Relaxed structures from a DFT study of atomic N adsorbed on Rh(111) precovered with 3.0 CH2CHCH2 per nm²

They can include metastable forms and reference structures, such as a clean host or a free molecule. Learned potentials proposed many of the starting structures, and made any amorphous part.

A slab (C9H15NRh64), relaxed in rev-vdW-DF2 with the first 32 atoms held:
89
Lattice="10.7803 0 0 -5.3901 9.336 0 0 0 22.5" pbc="T T F"
Rh 0 1.556 6
Rh 2.695 1.556 6
Rh 5.39 1.556 6
Rh 8.085 1.556 6
Rh -1.347 3.89 6
Rh 1.347 3.89 6
Rh 4.043 3.89 6
Rh 6.738 3.89 6
Rh -2.695 6.224 6
Rh 0 6.224 6
Rh 2.695 6.224 6
Rh 5.39 6.224 6
Rh -4.043 8.558 6
Rh -1.348 8.558 6
Rh 1.348 8.558 6
Rh 4.043 8.558 6
Rh 1.347 0.778 8.2
Rh 4.043 0.778 8.2
Rh 6.738 0.778 8.2
Rh 9.433 0.778 8.2
Rh 0 3.112 8.2
Rh 2.695 3.112 8.2
Rh 5.39 3.112 8.2
Rh 8.085 3.112 8.2
Rh -1.347 5.446 8.2
Rh 1.347 5.446 8.2
Rh 4.043 5.446 8.2
Rh 6.738 5.446 8.2
Rh -2.695 7.78 8.2
Rh 0 7.78 8.2
Rh 2.695 7.78 8.2
Rh 5.39 7.78 8.2
Rh 8.081 0.01 10.349
Rh -1.346 7.001 10.332
Rh -0.007 0.021 10.366
Rh 1.337 2.345 10.386
Rh 4.049 2.341 10.382
Rh 6.726 2.333 10.385
Rh 9.426 2.326 10.388
Rh -2.682 4.666 10.365
Rh -0.001 4.666 10.373
Rh 2.683 4.674 10.397
Rh 5.38 4.677 10.358
Rh 1.356 7.003 10.397
Rh 4.034 7.002 10.386
Rh 6.727 7.008 10.384
Rh -2.699 9.329 10.354
Rh 0.004 9.331 10.381
Rh 2.703 1.544 12.504
Rh -1.384 3.864 12.503
Rh 4.036 3.889 12.504
Rh 6.726 3.922 12.507
Rh -4.09 8.582 12.501
Rh 1.374 8.575 12.498
Rh 4.035 8.591 12.492
Rh 8.045 1.571 12.635
Rh 1.338 3.879 12.63
Rh -2.757 6.203 12.607
Rh 0.036 6.191 12.605
Rh 5.386 6.239 12.636
Rh -1.366 8.597 12.587
Rh 0.003 1.554 12.726
Rh 5.354 1.558 12.732
Rh 2.694 6.254 12.758
N -1.354 6.996 13.614
C 6.208 1.072 14.725
C 7.572 1.592 14.697
C 0.094 2.479 14.74
C 1.166 3.469 14.698
C 5.066 6.268 14.717
C 0.313 1.075 14.796
C 5.047 1.889 14.823
C 3.671 5.849 14.765
C 2.571 6.748 14.836
H 0.695 9.333 14.915
H 1.328 0.709 14.992
H 7.655 2.635 15.039
H -0.906 2.856 14.982
H 2.141 3.082 15.03
H 3.481 4.794 14.988
H 2.787 7.806 15.026
H 5.173 2.946 15.083
H 5.781 5.551 15.143
H 5.255 7.295 15.06
H 10.303 0.423 15.177
H 8.311 0.938 15.178
H 4.115 1.436 15.173
H 0.908 4.423 15.172
H 1.616 6.407 15.243

A slab (C9H15NRh64), relaxed in rev-vdW-DF2 with the first 32 atoms held:
89
Lattice="10.7803 0 0 -5.3901 9.336 0 0 0 22.5" pbc="T T F"
Rh 0 1.556 6
Rh 2.695 1.556 6
Rh 5.39 1.556 6
Rh 8.085 1.556 6
Rh -1.347 3.89 6
Rh 1.347 3.89 6
Rh 4.043 3.89 6
Rh 6.738 3.89 6
Rh -2.695 6.224 6
Rh 0 6.224 6
Rh 2.695 6.224 6
Rh 5.39 6.224 6
Rh -4.043 8.558 6
Rh -1.348 8.558 6
Rh 1.348 8.558 6
Rh 4.043 8.558 6
Rh 1.347 0.778 8.2
Rh 4.043 0.778 8.2
Rh 6.738 0.778 8.2
Rh 9.433 0.778 8.2
Rh 0 3.112 8.2
Rh 2.695 3.112 8.2
Rh 5.39 3.112 8.2
Rh 8.085 3.112 8.2
Rh -1.347 5.446 8.2
Rh 1.347 5.446 8.2
Rh 4.043 5.446 8.2
Rh 6.738 5.446 8.2
Rh -2.695 7.78 8.2
Rh 0 7.78 8.2
Rh 2.695 7.78 8.2
Rh 5.39 7.78 8.2
Rh 5.388 0.001 10.331
Rh 9.428 2.339 10.336
Rh 2.694 0.015 10.385
Rh 8.079 0.001 10.383
Rh 1.351 2.345 10.373
Rh 4.031 2.329 10.37
Rh 6.733 2.343 10.396
Rh 0.017 4.666 10.372
Rh 2.689 4.68 10.4
Rh 5.379 4.662 10.372
Rh 8.073 4.675 10.381
Rh -4.04 7.001 10.36
Rh -1.344 6.995 10.388
Rh 1.344 7.007 10.372
Rh 4.039 7.004 10.389
Rh 5.377 9.324 10.376
Rh -0.036 1.549 12.49
Rh 8.128 1.593 12.51
Rh -1.343 3.881 12.495
Rh 4.043 3.905 12.514
Rh -0.008 6.182 12.515
Rh 5.38 6.219 12.501
Rh -4.048 8.555 12.515
Rh 2.63 1.571 12.608
Rh 5.374 1.615 12.588
Rh -2.689 6.226 12.632
Rh 2.69 6.255 12.647
Rh -1.413 8.529 12.598
Rh 1.351 8.555 12.578
Rh 1.324 3.89 12.74
Rh 6.735 3.882 12.733
Rh 4.047 8.57 12.739
N 5.353 0.017 13.612
C 2.437 1.819 14.691
C 2.15 3.245 14.746
C 6.808 4.989 14.735
C -2.841 5.906 14.712
C 2.891 6.69 14.715
C 6.906 3.575 14.842
C 0.84 3.798 14.822
C 3.254 8.107 14.763
C 4.586 8.599 14.822
H 5.819 5.436 14.903
H 1.62 1.168 15.033
H 0.005 3.115 15.019
H 2.997 3.907 14.966
H 5.406 7.904 15.036
H 2.446 8.811 14.992
H 3.412 1.52 15.097
H 7.879 3.137 15.094
H -1.891 5.476 15.057
H 3.672 6.015 15.095
H -3.034 6.896 15.146
H 10.141 0.283 15.18
H 6.045 3.009 15.208
H 0.705 4.801 15.232
H 1.911 6.481 15.161

A slab (C9H15NRh64), relaxed in rev-vdW-DF2 with the first 32 atoms held:
89
Lattice="10.7803 0 0 -5.3901 9.336 0 0 0 22.5" pbc="T T F"
Rh 0 1.556 6
Rh 2.695 1.556 6
Rh 5.39 1.556 6
Rh 8.085 1.556 6
Rh -1.347 3.89 6
Rh 1.347 3.89 6
Rh 4.043 3.89 6
Rh 6.738 3.89 6
Rh -2.695 6.224 6
Rh 0 6.224 6
Rh 2.695 6.224 6
Rh 5.39 6.224 6
Rh -4.043 8.558 6
Rh -1.348 8.558 6
Rh 1.348 8.558 6
Rh 4.043 8.558 6
Rh 1.347 0.778 8.2
Rh 4.043 0.778 8.2
Rh 6.738 0.778 8.2
Rh 9.433 0.778 8.2
Rh 0 3.112 8.2
Rh 2.695 3.112 8.2
Rh 5.39 3.112 8.2
Rh 8.085 3.112 8.2
Rh -1.347 5.446 8.2
Rh 1.347 5.446 8.2
Rh 4.043 5.446 8.2
Rh 6.738 5.446 8.2
Rh -2.695 7.78 8.2
Rh 0 7.78 8.2
Rh 2.695 7.78 8.2
Rh 5.39 7.78 8.2
Rh 5.388 0 10.328
Rh 9.43 2.336 10.335
Rh 2.692 0.021 10.395
Rh 8.081 -0.001 10.382
Rh 1.354 2.341 10.377
Rh 4.032 2.326 10.376
Rh 6.737 2.341 10.394
Rh 0.012 4.665 10.362
Rh 2.694 4.678 10.39
Rh 5.379 4.66 10.375
Rh 8.07 4.676 10.379
Rh -4.041 7.002 10.363
Rh -1.345 6.996 10.387
Rh 1.346 7.004 10.37
Rh 4.039 7.002 10.389
Rh 5.378 9.322 10.381
Rh -0.034 1.551 12.496
Rh 8.133 1.588 12.508
Rh -1.341 3.88 12.494
Rh 4.048 3.897 12.515
Rh -0.01 6.173 12.514
Rh 5.378 6.214 12.502
Rh -4.049 8.551 12.516
Rh 5.386 1.605 12.582
Rh 1.307 3.893 12.636
Rh -2.691 6.223 12.631
Rh 2.685 6.242 12.645
Rh -1.403 8.522 12.589
Rh 1.359 8.546 12.572
Rh 2.641 1.573 12.701
Rh 6.742 3.879 12.735
Rh 4.05 8.559 12.742
N 5.368 0.005 13.608
C 2.539 2.682 14.721
C 1.34 3.504 14.709
C 6.81 4.967 14.738
C -2.859 5.909 14.711
C 2.835 6.677 14.714
C 2.549 1.266 14.816
C 6.943 3.555 14.84
C 3.231 8.085 14.764
C 4.569 8.554 14.828
H 3.492 3.207 14.883
H 5.812 5.39 14.916
H 0.421 2.975 15
H 5.376 7.844 15.041
H 2.436 8.805 14.989
H 1.619 0.76 15.096
H 3.464 0.765 15.141
H 7.929 3.14 15.08
H -1.899 5.503 15.058
H 3.585 5.975 15.111
H 1.835 6.499 15.129
H -3.076 6.895 15.143
H 10.136 0.233 15.194
H 6.101 2.966 15.213
H 1.432 4.479 15.197

A slab (C9H15NRh64), relaxed in rev-vdW-DF2 with the first 32 atoms held:
89
Lattice="10.7803 0 0 -5.3901 9.336 0 0 0 22.5" pbc="T T F"
Rh 0 1.556 6
Rh 2.695 1.556 6
Rh 5.39 1.556 6
Rh 8.085 1.556 6
Rh -1.347 3.89 6
Rh 1.347 3.89 6
Rh 4.043 3.89 6
Rh 6.738 3.89 6
Rh -2.695 6.224 6
Rh 0 6.224 6
Rh 2.695 6.224 6
Rh 5.39 6.224 6
Rh -4.043 8.558 6
Rh -1.348 8.558 6
Rh 1.348 8.558 6
Rh 4.043 8.558 6
Rh 1.347 0.778 8.2
Rh 4.043 0.778 8.2
Rh 6.738 0.778 8.2
Rh 9.433 0.778 8.2
Rh 0 3.112 8.2
Rh 2.695 3.112 8.2
Rh 5.39 3.112 8.2
Rh 8.085 3.112 8.2
Rh -1.347 5.446 8.2
Rh 1.347 5.446 8.2
Rh 4.043 5.446 8.2
Rh 6.738 5.446 8.2
Rh -2.695 7.78 8.2
Rh 0 7.78 8.2
Rh 2.695 7.78 8.2
Rh 5.39 7.78 8.2
Rh 1.336 2.337 10.334
Rh 6.736 6.999 10.334
Rh -0.001 0.003 10.385
Rh 2.694 0.002 10.379
Rh 5.386 0.009 10.361
Rh 8.083 0.004 10.393
Rh -1.351 2.338 10.375
Rh 4.038 2.342 10.372
Rh 6.745 2.332 10.401
Rh -0.013 4.679 10.402
Rh 2.703 4.656 10.385
Rh 5.39 4.658 10.373
Rh 8.068 4.654 10.372
Rh -1.344 7.004 10.382
Rh 1.339 6.996 10.365
Rh 4.029 7.019 10.371
Rh 5.386 1.535 12.511
Rh -1.407 3.915 12.51
Rh -2.724 6.226 12.496
Rh 2.687 6.226 12.508
Rh 5.38 6.249 12.486
Rh -4.039 8.498 12.505
Rh 1.334 8.556 12.494
Rh 2.747 1.524 12.594
Rh -0.022 1.552 12.58
Rh 4.069 3.927 12.612
Rh 1.345 3.954 12.595
Rh -1.376 8.557 12.644
Rh 8.092 1.532 12.663
Rh 6.731 3.906 12.733
Rh -0.01 6.217 12.736
Rh 4.054 8.546 12.728
N 1.372 2.349 13.604
C 8.278 1.07 14.724
C 5.742 3.51 14.745
C 4.365 3.982 14.695
C -0.118 7.362 14.743
C -1.276 8.241 14.724
C 9.402 0.134 14.758
C 6.88 4.36 14.821
C -0.165 5.945 14.85
C 3.902 8.054 14.815
H 0.853 7.847 14.906
H 10.384 0.567 14.977
H 5.887 2.444 14.957
H 4.217 5.016 15.035
H 6.717 5.426 15.021
H 7.321 0.642 15.058
H 3.619 3.289 15.104
H -1.121 5.478 15.109
H 2.938 7.594 15.052
H -2.217 7.783 15.059
H 8.496 2.029 15.211
H 7.812 3.964 15.23
H 0.718 5.413 15.215
H 4.769 7.481 15.156
H -1.113 9.236 15.16

A slab (C9H15Rh64), relaxed in rev-vdW-DF2 with the first 32 atoms held:
88
Lattice="10.7803 0 0 -5.3901 9.336 0 0 0 22.5" pbc="T T F"
Rh 0 1.556 6
Rh 2.695 1.556 6
Rh 5.39 1.556 6
Rh 8.085 1.556 6
Rh -1.347 3.89 6
Rh 1.347 3.89 6
Rh 4.043 3.89 6
Rh 6.738 3.89 6
Rh -2.695 6.224 6
Rh 0 6.224 6
Rh 2.695 6.224 6
Rh 5.39 6.224 6
Rh -4.043 8.558 6
Rh -1.348 8.558 6
Rh 1.348 8.558 6
Rh 4.043 8.558 6
Rh 1.347 0.778 8.2
Rh 4.043 0.778 8.2
Rh 6.738 0.778 8.2
Rh 9.433 0.778 8.2
Rh 0 3.112 8.2
Rh 2.695 3.112 8.2
Rh 5.39 3.112 8.2
Rh 8.085 3.112 8.2
Rh -1.347 5.446 8.2
Rh 1.347 5.446 8.2
Rh 4.043 5.446 8.2
Rh 6.738 5.446 8.2
Rh -2.695 7.78 8.2
Rh 0 7.78 8.2
Rh 2.695 7.78 8.2
Rh 5.39 7.78 8.2
Rh 2.686 0.005 10.345
Rh -0.011 0.02 10.376
Rh 5.393 0.011 10.37
Rh 8.082 0.008 10.359
Rh 1.335 2.345 10.386
Rh 4.048 2.345 10.382
Rh 6.729 2.331 10.387
Rh 9.425 2.326 10.398
Rh 0.007 4.658 10.367
Rh 2.684 4.673 10.399
Rh 5.377 4.678 10.36
Rh 8.087 4.658 10.356
Rh -1.343 7.002 10.358
Rh 1.363 7 10.392
Rh 4.034 7.006 10.386
Rh 6.715 7.005 10.373
Rh 2.704 1.536 12.499
Rh -1.387 3.915 12.51
Rh 4.034 3.889 12.504
Rh 6.73 3.928 12.506
Rh -2.7 6.231 12.521
Rh -0.029 6.23 12.523
Rh -1.375 8.545 12.508
Rh -4.038 8.552 12.506
Rh 1.32 8.553 12.503
Rh 4.034 8.592 12.498
Rh 8.046 1.568 12.633
Rh 1.331 3.884 12.62
Rh 5.393 6.243 12.627
Rh 0.007 1.546 12.723
Rh 5.354 1.56 12.72
Rh 2.687 6.254 12.736
C 6.198 1.062 14.713
C 7.563 1.579 14.694
C 0.086 2.492 14.733
C 1.159 3.48 14.687
C 3.653 5.857 14.744
C 5.048 6.28 14.704
C 0.304 1.088 14.8
C 5.036 1.879 14.81
C 2.549 6.755 14.81
H 0.684 9.322 14.899
H 1.317 0.722 15.001
H 7.647 2.62 15.042
H -0.915 2.871 14.966
H 2.132 3.094 15.026
H 3.465 4.803 14.976
H 5.232 7.308 15.046
H 2.765 7.812 15.003
H 5.163 2.934 15.079
H 5.761 5.566 15.137
H 10.292 0.44 15.183
H 8.298 0.92 15.174
H 4.103 1.425 15.156
H 0.898 4.437 15.155
H 1.597 6.412 15.221
